First-principles data

Ta segregated to the (21-31) twin boundary of hcp Ru, solute concentration at the boundary of 1 atom/0.93 nm² by r²SCAN (remark: this method missed its lab check) → segregation energy from a substitutional site in bulk Ru (negative if bound) (most stable site) -0.58 eV